First-principles data

Sn2Au2CuAg (Cmcm) (-1.2% biaxial strain in the (001) plane) was studied in PBE, where its atomic volume equals 20 Å3/atom.
Within PET-OMat-S (machine-learned potential), NiRuFe2B2 (Fmm2) is found to have an atomic volume of 10 Å3/atom.